{"formula": "amorphous In-Ga oxide (In:Ga = 1:5)", "case": "O atom (bonded to 3 Ga; 3.08 Å from the defect) at an O vacancy with one H 2.2 Å away (charge -1; as H on metal; the missing O was bonded to 3 Ga; the metals nearest to the vacant site are Ga at 1.5 Å, Ga at 1.6 Å, Ga at 2.2 Å, In at 3.2 Å and Ga at 3.4 Å)", "xc": "HSE06 on r2SCAN geometries", "remark": "such values missed their lab check; a learned potential made the glass; metals trap two of the electrons, and in HSE06 such forms are almost never as stable as charge +1", "¹⁷O quadrupolar coupling constant C_Q [MHz]": 5.04}
{"formula": "a-Ga-Zn-O (cation ratio Ga:Zn = 2:1)", "case": "O atom (bonded to 2 Ga and 1 Zn; 2.78 Å from the defect) at interstitial H (charge -1; as a hydroxyl; nearest metals Ga at 2.5 Å, Zn at 2.6 Å, Ga at 2.7 Å, Zn at 2.7 Å and Zn at 2.9 Å)", "xc": "HSE06 on r2SCAN geometries", "remark": "such values missed their lab check; a learned potential made the glass; metals trap two of the electrons; includes a lasting rearrangement of the glass", "¹⁷O quadrupolar coupling constant C_Q [MHz]": 6.03}